r2SCAN+rVV10 predicts that LaBa$_{2}$RbTe$_{4}$ (P2/m) has a nearest neighbours (La–Te) of 3.25 Å, a nearest neighbours (Ba–Te) of 3.41 Å and a nearest neighbours (Rb–Te) of 3.47 Å.

r2SCAN+U gives FeZnSiO$_{4}$ (Cmcm) a field gradient Vzz (Si) of 0.78 ×10²¹ V/m² and a field gradient's asymmetry (Si) of 0.31.

DFT (r2SCAN) gives Pd$_{3}$Y$_{2}$Ca (P4/mmm) a permittivity at 633 nm (ε1) of -8.3 and a permittivity at 633 nm (ε2) of 8.6.

DFT (r2SCAN) gives BiCu$_{2}$Pd$_{9}$ (P4/mmm) an electrons per atom (filled shells, Pd 4d) of 9.3, a band centre from the Fermi level (filled shells, Pd 4d) of -2.64 eV, an electrons per atom (filled shells, Cu 3d) of 9.8, a band centre from the Fermi level (filled shells, Cu 3d) of -2.08 eV, an electrons per atom (filled shells, Bi 6s) of 1.7 and a band centre from the Fermi level (filled shells, Bi 6s) of -11.31 eV.

DFT (r2SCAN) gives Ho$_{2}$O$_{2}$Se (P$\bar{3}$m1) a mean Bader charge (Ho) of 2.09 e, a mean Bader charge (O) of -1.42 e and a mean Bader charge (Se) of -1.34 e.

DFT (r2SCAN) predicts that GaZn$_{2}$Pd$_{4}$Mg (P4/mmm) has a calculated band gap of 0.0 eV.

DFT (r2SCAN) gives WNa$_{2}$Te$_{4}$O$_{12}$ (C2/c) a gap slope with pressure of -104 meV/GPa, a calculated gap slope with log volume of 3.80 eV, a calculated least direct gap slope with log volume of 3.25 eV and a hydrostatic bulk modulus of 36.4 GPa.

r2SCAN+U predicts that FeCd$_{6}$O$_{8}$ (I4/mmm) has a mean spins with what they induce (Fe) of 4 μB.